Task: estimate the rev-vdW-DF2 result for Ti₂ZrS₃Se₃ (P3m1, trigonal).
Answer: lattice parameter a 3.531 Å, unit-cell edge length c 17.64 Å, density ρ 4.532 g cm⁻³, mean nearest-neighbour (NN) spacing 2.532 Å, d_min(Zr–first shell) 2.658 Å and distance from zirconium to the furthest atom in its first coordination sphere 2.661 Å